Computed values

When Zn26SnTe27 (space group F-43m) (ISPIN = 1) is calculated with r²SCAN+rVV10, the formation energy per atom is -0.49 eV/atom.
When B3ON2F (space group Pnma) is calculated with r²SCAN+rVV10, the formation energy per atom is -1.97 eV/atom.
We ran r²SCAN+rVV10 on Ca4Ga2As2Te3 (space group R-3m) and found that its formation energy per atom is -1.34 eV/atom.
When PrNdF6 (space group C2) is calculated with r²SCAN, the formation energy per atom is -4.45 eV/atom.
We ran r²SCANh on In18Ga17Sn2P35 (space group Pmm2) (no spin) and found that its formation energy per atom is -0.41 eV/atom.
When NaCoSi (space group P4/nmm) is calculated with r²SCAN, the formation energy per atom is -0.16 eV/atom.
We ran r²SCAN on CsNi4As2 (space group R-3m) and found that its formation energy per atom is -0.30 eV/atom.
When Sc3AsS3 (space group P4_1) is calculated with r²SCAN, the formation energy per atom is -1.99 eV/atom.
When LiTaWO6 (space group R3) is calculated with r²SCAN, the formation energy per atom is -2.66 eV/atom.
We ran r²SCAN+D4 on ZrAs3 (space group P21/m) and found that its formation energy per atom is -0.70 eV/atom.
When NaLa6O9 (space group R-3m) is calculated with r²SCAN, the formation energy per atom is -3.38 eV/atom.
When LiAlW2N4 (space group Pnnm) is calculated with r²SCAN, the formation energy per atom is -1.04 eV/atom.
We ran r²SCAN on LiZr2N3 (space group R3m) and found that its formation energy per atom is -1.65 eV/atom.
When Co2SnAs (space group P2_1/c) is calculated with r²SCAN+rVV10, the formation energy per atom is -0.11 eV/atom.
When Sc12Co2OsSnSi2 (space group Immm) is calculated with r²SCAN, the formation energy per atom is -0.52 eV/atom.
When HfO2 (space group Pbca) is calculated with r²SCAN, the formation energy per atom is -3.76 eV/atom. As measured, HfO2 (phase not stated) has a formation enthalpy of -271 kcal/mol (298 K).
When CuPt-ordered InGaP2 is calculated with r²SCAN+rVV10, the formation energy per atom is -0.39 eV/atom.
When Pd3SbS5 (space group P212121) is calculated with r²SCAN, the formation energy per atom is -0.31 eV/atom.
We ran r²SCAN+rVV10 on NiRhTe (space group P4/nmm) and found that its formation energy per atom is -0.05 eV/atom.
We ran r²SCAN+rVV10 on ThSnSe3 (space group Cmcm) and found that its formation energy per atom is -1.33 eV/atom.
We ran r²SCAN on Co5Ni4 (space group I4/mmm) and found that its formation energy per atom is 0.00 eV/atom.
We ran r²SCAN on CuHf31N32 (space group Pm-3m) (no spin) and found that its formation energy per atom is -1.82 eV/atom.
When Zr2AlN (space group P6_3/mmc) is calculated with r²SCAN, the formation energy per atom is -1.20 eV/atom.
When Na2Y14RhO14I14Br5 (space group P-1) is calculated with r²SCAN, the formation energy per atom is -2.67 eV/atom.
When CoS (space group F-43m) is calculated with GGA-PBEsol, the formation energy per atom is -0.40 eV/atom. In experiments on CoS (P63/mmc), the formation enthalpy is -80.8 kJ/mol, or -0.419 eV/atom (298 K).
We ran r²SCAN on Li4Ag9Te2 (space group P-3) and found that its formation energy per atom is -0.32 eV/atom.
We ran r²SCAN on Sc5C2O3 (space group C2/m) and found that its formation energy per atom is -2.41 eV/atom.
We ran r²SCAN on Ba4Zn2O (space group P4/nmm) and found that its formation energy per atom is -0.86 eV/atom.
When Ti24N31 (space group Cmmm) is calculated with r²SCAN, the formation energy per atom is -1.68 eV/atom.
When La3Cu3Sb4 (space group I-43d) is calculated with r²SCAN+rVV10, the formation energy per atom is -0.96 eV/atom.
When Rb2Zn3Mo6O16 (space group P-3m1) is calculated with r²SCAN, the formation energy per atom is -2.00 eV/atom.
When PdCr2O6 (space group Cmmm) is calculated with r²SCAN+U, the formation energy per atom is -1.54 eV/atom.